Simulation summary

formula; system; theory; remark; position of the +2/0 charge transition level relative to the valence-band maximum of 4H-SiC [eV]
an O vacancy near the interface of SiO2 on the polar faces of 4H-SiC (model 3); 3.8 Å into the amorphous SiO2 from interface 1, the Si face, (0001), of 4H-SiC against SiO2, at a site bonded to 2 Si; HISS; "one site in one model; includes a wider rearrangement of the stack; its rebonding leaves an atom further out short of a bond; not converged with the cell's size; the same calculation in HSE06 missed its lab check"; 1.52